DFT results

the reaction CH3CH2OH* → CH3CHOH* + H* on Rh(111) precovered with 9.9 CO per nm² (1.01 nm² cell) was studied in r2SCAN+rVV10//rev-vdW-DF2 (remark: the same calculation in rev-vdW-DF2 missed its lab check on clean surfaces' barriers; includes a transfer of charge that depends on the cell, and is probably overstated; the barrier may be too high, as the path starts above the reactants' lowest state; the barrier may be too low, as DFT didn't follow the whole path; the slab's lower magnetic state isn't used), where its E_a,rev (from separately adsorbed products) equals 0.62 eV.

the reaction CH2CHCH2* → CH2CHCH* + H* on Co/Si-terminated CoSi(100) precovered with 13.7 Si per nm² (1.17 nm² cell) was studied in optB88-vdW//rev-vdW-DF2 (remark: the same calculation in rev-vdW-DF2 missed its lab check on clean surfaces' barriers; the surface itself rearranges; the barrier may be far too high, as the path may not begin at the reactant's lowest pose), where its E_a,rev (from separately adsorbed products) equals 1.87 eV.

the bond-breaking step RuO4* → RuO3* + oxygen adatom on ruthenium (0001) with a preadsorbed CO density of 7.9 nm⁻² (1.02 nm² cell) was studied in RPBE//rev-vdW-DF2 (remark: the top lies below the separated reactants or products), where its E_a,rev (from separately adsorbed products) equals 0.77 eV and its E_a,app (from the gas-phase reactant) equals -0.42 eV.

Within optB88-vdW//rev-vdW-DF2, the cleavage of HCl* to Cl* + H* on Ir(111) with a preadsorbed O adlayer of areal density 5.8 nm⁻² (1.03 nm² cell) (remark: the same calculation in rev-vdW-DF2 missed its lab check on clean surfaces' barriers) is found to have an E_a,rev (from separately adsorbed products) of 0.88 eV and a change in transition-state energy from the clean surface, with both energies relative to the gas of -0.05 eV.

the reaction Al(acac)* → Al* + acac* on Al-terminated θ-CuAl2(001) precovered with 10.9 O per nm² (1.46 nm² cell, acac: acetylacetonate) was studied in r2SCAN+rVV10//rev-vdW-DF2 (remark: the same calculation in rev-vdW-DF2 missed its lab check on clean surfaces' barriers; the surface itself rearranges; the layer has a lower arrangement that the search missed; the saddle has no imaginary mode on a rigid slab; counts from the reactant's rearranged layer; the top may be too high, as its layer is in a higher form than the reactant's; may include a further rebuilding of the surface; the barrier may be too low, as DFT didn't follow the whole path), where its E_a,rev (from separately adsorbed products) equals 2.43 eV.

Within rev-vdW-DF2, NH2* → NH* + H* on Mo(110) precovered with 12.5 × 10¹⁴ NH cm⁻² (1.12 nm² cell) (remark: this method missed its lab check on clean surfaces' barriers; the layer rearranges into a higher form than its reference, and a lower one may exist; the barrier may be too high, as the path starts above the reactants' lowest state) is found to have an E_a,rev (from separately adsorbed products) of 1.39 eV.

the reaction Si3H8* → SiH3SiHSiH3* + H* on Si-terminated C54-TiSi2(111) precovered with 10.3 Cl per nm² (1.36 nm² cell) was studied in rev-vdW-DF2 (remark: this method missed its lab check on clean surfaces' barriers; the surface itself rearranges; the layer rearranges into a lower form than its reference; an adsorbed state may be short-lived; the layer rearranges into a higher form than its reference, and a lower one may exist; the layer has a lower arrangement that the search missed; counts from the reactant's rearranged layer; the top may be too high, as its layer is in a higher form than the reactant's; may include a further rebuilding of the surface), where its E_a,rev (from separately adsorbed products) equals 1.76 eV.

Within optB88-vdW//rev-vdW-DF2, the dissociation of adsorbed HCl into adsorbed Cl and H on the Si-terminated (112) surface of tetragonal MoSi2 at an initial nitrogen coverage of 9.7 atoms/nm² (1.24 nm² cell) (remark: the same calculation in rev-vdW-DF2 missed its lab check on clean surfaces' barriers; the surface itself rearranges; the layer rearranges into a lower form than its reference; the layer has a lower arrangement that the search missed; the barrier may be too high, as the path starts above the reactants' lowest state; may include a further rebuilding of the surface) is found to have an E_a,rev (from separately adsorbed products) of 2.82 eV.

Within rev-vdW-DF2, the reaction NiCl* → Ni* + Cl* on Al/Ni-terminated NiAl(110) precovered with 6.4 CH per nm² (0.94 nm² cell) (remark: this method missed its lab check on clean surfaces' barriers; the layer rearranges into a lower form than its reference; the surface itself rearranges; the layer has a lower arrangement that the search missed; counts from the reactant's rearranged layer) is found to have an E_a,rev (from separately adsorbed products) of 0.49 eV.